Computed values

We ran PBEsol on a thin (11-20)-oriented layer of AlCoIr2 (t ≈ 8 Å, outermost Al atoms replaced with Zn) and found that its mean nearest-neighbour (NN) spacing is 2.449 Å, its thickness between the outermost atoms is 6.975 Å and its substituent–host NN distance in the slab is 2.524 Å.
We ran r²SCAN on the (101) surface of Ba2Rh (P4_2/mnm) (7.7-Å-thick slab) and found that its mean nearest-neighbour (NN) spacing is 2.747 Å, its distance between the top and bottom atomic planes of the slab is 5.786 Å and its smallest interatomic separation is 2.696 Å.